DFT results

formula	symmetry	system	method	remark	result
CaCu2O2	P4_12_12	-	r2SCAN	-	V/N 14.0 Å3/atom
LaTh4N5	I4/m	-	optB86b-vdW	-	net magnetic moment μ 0.00 μB/atom
Ta2Ni3Si Laves phase	-	wavelength: 633, thickness: 10	PBEsol, for the best-conducting or the mean polarisation	above a zero of ε1 at 1.76 eV that is too damped to count	lowest plasmon energy ħω_p (highest-conductivity or averaged polarization) 7.75 eV
Hg4BeSe5	I-4	-	r2SCAN+rVV10	-	E_f -0.36 eV atom⁻¹